{"compound": "model native oxide of Mo: a-MoO3, 4.1 OH nm⁻²", "system": "MoCl5 adsorbed on a full inhibitor layer of butanethiol (bound by BuSH + OH* → C4H9S* + H2O; 4.1 per nm²), cell footprint 1.46 nm²", "method": "r²SCAN+rVV10", "remark": "one patch of a glass that a learned potential made", "shortest Cl–O distance between the molecule and the surface (Cl in the molecule, O in the surface) [Å]": 3.01, "h(Mo) of the precursor above the uppermost heavy atom of the unperturbed layer [Å]": -0.3, "net Bader charge on the adsorbed molecule [e]": -0.08}
{"compound": "amorphous SiO2 with 4.1×10¹⁴ OH/cm²", "system": "MoOCl4 adsorbed on a full inhibitor layer of ethanol (bound by EtOH + OH* → C2H5O* + H2O; 3.4 per nm²), cell footprint 1.45 nm²", "method": "r²SCAN+rVV10", "remark": "one patch of a glass that a learned potential made; the slab has a lower form", "shortest Cl–O distance between the molecule and the surface (Cl in the molecule, O in the surface) [Å]": 3.08, "h(Mo) of the precursor above the uppermost heavy atom of the unperturbed layer [Å]": 0.2, "net Bader charge on the adsorbed molecule [e]": -0.01}